r2SCAN run on 4H-SiC, v_C–v_C, at the h site of C and the k site of C, spin moment 0 μB in charge state +2 and 1 μB in charge state +1 (remark: such values missed their lab check) finished: ΔE_rel at q = +2, initial geometry q = +1 = 0.48 eV, Huang–Rhys factor in charge state +2, starting from the geometry of charge state +1 = 11, effective phonon frequency ħΩ for charge state +2 in the +2/+1 configuration coordinate diagram = 39 meV, ΔE_rel at q = +1, initial geometry q = +2 = 0.53 eV, Huang–Rhys factor in charge state +1, starting from the geometry of charge state +2 = 11, effective phonon frequency ħΩ for charge state +1 in the +2/+1 configuration coordinate diagram = 43 meV
optB86b-vdW on r²SCAN geometries run on trigonal W2C (space group P-31m, trigonal), silicon diffusion by exchange with a vacancy, occupying the W lattice site, associated with a missing W atom (remark: not checked against measurements) finished: solute–vacancy binding enthalpy at 0 K (positive when the pair is bound) = 0.97 eV
r²SCAN+rVV10 run on Be-doped rock-salt MgO (3 Be replacing Mg in 16 formula units), most stable configuration found, fully relaxed, monoclinic Cm, pseudocubic a ≤ b ≤ c (remark: not checked against measurements) finished: lattice parameter along the a axis = 4.167 angstrom, unit-cell dimension b = 4.171 angstrom, c-axis lattice constant = 4.171 angstrom, volume per f.u. = 18.12 Å3, maximum lattice angle deviation from 90° = 0.6 deg
HSEsol run on α-Al2O3, C_Al–C_Al, most stable geometry for each charge state (remark: the supercell may bias an open shell's anisotropy; not checked against measurements) finished: rate of change of the formation energy with equibiaxial tensile strain in (001), charge +4, Fermi level at the top of the valence band = 357 meV/%, dE_f/dε for uniaxial stress ∥ [100] (ε > 0 in tension, q = +4, EF = E_VBM, min. over orientations) = 104 meV/%, strain coefficient of the formation energy (tension positive) for uniaxial loading along [100] with free lateral relaxation, most positive over orientations, charge +4, Fermi level at EV = 144 meV/%
PBEsol + transition-state theory with r²SCAN vibrations run on tetragonal Al3Ta (space group I4/mmm, tetragonal), Al_i defect, Strukturbericht D0_22 (remark: the same calculation in r2SCAN missed its lab check on diffusion in compounds) finished: log10 of the defect diffusion coefficient along the c axis in cm²/s at 300 °C = -15.7
transition-state theory on r²SCAN+rVV10 run on native oxide of tungsten, modeled as amorphous WO3 with 4.1 OH per nm², MoO2Cl2 adsorbed on a full inhibitor layer of (dimethylamino)trimethylsilane (bound by SiMe3(NMe2) + H* → SiC3H9* + C2H7N; 2.7 per nm²), less one molecule per cell,, 1.46 nm² periodic slab, gas held at 10 Pa (remark: not checked against measurements; one patch of a glass that a learned potential made; with estimated vibrations) finished: log10(equilibrium coverage) of the molecularly adsorbed species at 400 °C, as a fraction of sites and with reactions neglected = -8.4
HSE06 on r²SCAN geometries run on amorphous Ga-Zn oxide (Ga:Zn = 1:2), H atom (neighbours Zn at 1.72 Å (which has 5 O), Ga at 1.95 Å (4 O); nearest O at 2.28 and 2.29 Å) with the most spin in its sphere at interstitial H (charge 0; as H on metal; nearest metals Zn at 1.7 Å, Ga at 1.9 Å, Ga at 2.7 Å, Zn at 2.9 Å and Ga at 2.9 Å) (remark: a learned potential made the glass; the structure isn't a minimum in HSE06; this form is never the stable one in HSE06) finished: ¹H Fermi contact hyperfine coupling = 944 MHz, weakest principal hyperfine coupling to the hydrogen-1 nucleus = 941 MHz, middle eigenvalue of the ¹H hyperfine matrix (ordered by magnitude) = 944 MHz, ¹H A-tensor principal value (largest by absolute value) = 947 MHz
RPBE//rev-vdW-DF2 run on reaction Ti(N(CH3)2)2Cp(NH)* + H* → Ti(N(CH3)2)Cp(NH)* + HN(CH3)2* on N/Ti-terminated TiN(100) (remark: this method puts whole depositions too far uphill) finished: reaction energy relative to isolated adsorbed species, without coadsorbate interactions = -1.68 eV
transition-state theory on optB88-vdW//r²SCAN+rVV10 run on amorphous Si3N4 with 4.3 NH2 and 4.3 NH per nm², reaction Ru(dmbd)(CO)3 → RuC9H10O3(NH2)* (in which the surface's Si-N bond parts, with what it took from the surface in brackets; Ru(dmbd)(CO)3 = tricarbonyl(2,3-dimethylbutadiene)ruthenium) at a full inhibitor layer of acetic acid (bound by AcOH + NH2* → C2H3O2* + NH3; 4.3 per nm²), 1.16 nm² cell, gas at 10 Pa (remark: not checked against measurements; its edge-sharing tetrahedra may be unusually reactive; one patch of a glass that a learned potential made; the slab has a lower form; with estimated vibrations) finished: Arrhenius activation energy of the reaction from the adsorbed state at 250 °C = 1.72 eV, log10 of the rate constant from the adsorbed state in s⁻¹ at 250 °C = -5.5, log10(k_−1/s⁻¹) for the reverse step at 250 °C = -1.7, log10 γ (γ = reaction probability per collision) at 250 °C = -16.2
ωB97M-V//ωB97X-D3(BJ) run on gas-phase dissociation ZrCl3(OEt) → ZrCl2(OEt) + Cl (remark: not checked against measurements) finished: ΔE_diss(0 K) = 4.98 eV
r²SCAN-D4//PBE0-D3(BJ) run on the gas-phase reaction SnCl3(NHiPr) → SnCl3(NH2) + propene (remark: not checked against measurements) finished: enthalpy of activation, ΔH‡, at T = 298 K for one step = 240.7 kJ mol⁻¹
r2SCAN run on an extra In atom in amorphous Al3O3N, charge 0, mean over cells' lowest sites (remark: not checked against measurements; a learned potential made the glass; charge or spin leaves the guest in some cells) finished: solution energy relative to bulk In = 3.51 eV, dissolution energy with respect to a free In atom = 1.11 eV
HSE06 run on hexagonal La2O3 (space group P-3m1), C on La's site, charge +3, spin 1, about C1 symmetry, nucleus: La with 7 O at 2.32 to 2.70 Å, 2.7 Å from the atom with the most spin (remark: a lower, rearranged state exists; not fully relaxed; the isotropic part lacks core polarization) finished: smallest-magnitude principal value of the ¹³⁹La hyperfine tensor = -17.2 MHz, lanthanum-139 principal hyperfine constant A2 (second largest in magnitude) = -17.2 MHz, largest-magnitude principal value of the HFC tensor A(¹³⁹La) = 23.4 MHz
RPBE run on Cl substituting for W at the coincidence interface of tetragonal WSi2(110) with Si-terminated 3C-SiC(111), solute coverage 1 atom per 0.71 nm², 4:9 coincidence cell, 0.2° rotation, SiC strained -1.7% and -2.5% (remark: not checked against measurements; an idealized interface, with no sites tried inside the SiC; the solute relaxes over 1 Å off that site) finished: min E_seg vs. substitutional solute in bulk WSi2 (E_seg < 0: segregation favored) = -3.45 eV
PBE0-D3(BJ)//ωB97X-D3(BJ) run on product adduct in the gas-phase ligand-exchange reaction of SiCl4 with Al(C2H5)3 to give SiCl3CH2CH3 and Al(C2H5)2Cl, spin singlet (remark: not checked against measurements) finished: ΔH(298 K) relative to separated reactants = -153.4 kJ mol⁻¹
r²SCAN+rVV10 run on Se on In's site in free-standing monolayer InSe (remark: such values missed their lab check) finished: (+2/+1) thermodynamic transition level above the valence band edge = -0.55 eV, (+2/+1) thermodynamic transition level below the conduction band edge = 2.62 eV, vacuum-referenced (+2/+1) charge transition level = -6.82 eV, (+1/0) thermodynamic transition level above the valence band edge = 0.31 eV, donor ionization energy (+1/0) = 1.76 eV, vacuum-referenced (+1/0) charge transition level = -5.96 eV
LAK + Landauer transport run on Ti at the Σ11 (332)[1-10] symmetric tilt grain boundary in bcc Mo, substituting for Mo, 1.07 solute atoms per nm² (remark: the same calculation in r2SCAN missed its lab check on pure metals' clean boundaries; the solute hardly binds there; the solute's site lies off the boundary plane; may not be converged) finished: ΔRA relative to the clean boundary = -0.019 fΩ m², area-normalized resistance = 0.938 fΩ m², mean reflection coefficient for electrons = 52.1 %, ballistic Landauer conductance per unit area = 0.5548 ×10¹⁵ S/m²
ωB97M-V without VV10//ωB97X-D3(BJ) run on gaseous AlMe(NH2), name: amido(methyl)aluminium (remark: not checked against measurements) finished: α_iso (static, electronic) = 9.50 Å3
scalar-relativistic Hartree-Fock run on isolated I⁰–Ta⁰ atom pair, lowest state found, referenced to the free atoms (remark: not checked against measurements) finished: interaction potential at an internuclear distance of 0.4 Å = 8377.1 eV, interaction potential at an internuclear distance of 0.45 Å = 5783.2 eV, interaction potential at an internuclear distance of 0.5 Å = 4126.3 eV, interaction potential at an internuclear distance of 0.6 Å = 2259.4 eV, interaction potential at an internuclear distance of 0.7 Å = 1296.2 eV, interaction potential at an internuclear distance of 0.8 Å = 770.5 eV
ωB97X-D3(BJ) run on gaseous Mo(cod)(CO)3⁺, doublet, cation of: tricarbonyl(1,5-cyclooctadiene)molybdenum finished: distance from the Mo centre to the nearest ligand C atom = 1.966 angstrom, largest Mo–C separation between centre and ligand = 2.485 angstrom, narrowest C–Mo–C angle = 86 deg, maximum C–Mo–C valence angle = 92 deg, smallest C-Mo-cod angle = 100 degrees, largest C-Mo-cod angle = 138 degrees
LC-ωPBE-D3(BJ)/SMD//B3LYP-D4 run on wet-etch step in which aqueous OH⁻ breaks the Si-O bond of the SiO2 cluster model Si(OSiH3)2F-OSiH3, 3 added explicit waters, c(etchant) = 1 mol/L, along the associative path (remark: this method missed its lab check) finished: G(reactant complex) − G(separated reactants) at 25 °C = 36.9 kJ mol⁻¹, G_rel of the intermediate (adduct, 25 °C, separated reactants as reference) = -22.6 kJ mol⁻¹, Gibbs energy at 25 °C of the second transition state, where the silicon–oxygen bond breaks, referenced to infinitely separated reactants = 28.0 kJ mol⁻¹, relative free energy of the product complex (PC) at 25 °C, with the sum of the isolated reactants set to zero = -16.9 kJ mol⁻¹
r²SCAN on r²SCAN+rVV10 geometries run on BPSG (Si28B6P4O75 model, Si:B:P = 14:3:2), reaction B-O + HF → B-F + H-O of one molecule with one B-O bond, at a representative 1.35 Å B–O bond, attacked B coordinated by 3 O, leaving O by 1 B and 1 Si, B–O–Si angle 142° (remark: barely checked against measurements; the glass is a bond-switching model; probably about 0.2 eV too low, to judge by coupled cluster on molecules; the highest of 2 saddles) finished: E(TS) − E(free molecule) − E(empty glass) = 0.89 eV, barrier height from the molecule's lowest-energy configuration adjacent to the bond = 1.22 eV
RPBE + transition-state theory with r²SCAN vibrations run on Si surface vacancy on C49 TiSi2(021) (Si-terminated), unreconstructed surface (remark: the same calculation in r2SCAN missed its lab check on pure metals' adatoms; another, rearranged cut of this plane is lower; this ideal face wouldn't be stable in equilibrium) finished: base-10 logarithm of the defect diffusion coefficient (cm²/s) across [100] at 300 °C = -13.1, log10 surface mass diffusivity δD [cm³/s], stoichiometric crystal, across [100], 100 °C = -31.8, log10 surface mass diffusivity δD [cm³/s], stoichiometric crystal, across [100], 300 °C = -24.3, log10 surface mass diffusivity δD [cm³/s], stoichiometric crystal, across [100], 400 °C = -22.2
RPBE run on S replacing Si at the (112)[1-10] STGB in C11b WSi2, 1 solute atom per 0.82 nm² (remark: not checked against measurements; the solute relaxes over 1 Å off that site) finished: min E_seg vs. substitutional solute in bulk WSi2 (E_seg < 0: segregation favored) = -1.89 eV